chlorinated m-HfO2(-111) with 2.3 terminal Cl per nm² plus 6.9 bridging Cl per nm², surface Hf atom (bonded to 5 O and Cl, and to F of the adsorbate; 2.8 Å below the adsorbate-free surface's top heavy atom) beside reacted HF (split into F (on Hf) and H (on Cl)), coverage 0.76 per nm²
functional: r2SCAN+rVV10
remark: other products may be lower
shortest Hf–O bond length: 2.05 angstrom
longest Hf–O bond length: 2.13 angstrom
bond distance R(Hf–Cl): 2.49 angstrom
Hf–F(ads) bond length: 2.10 angstrom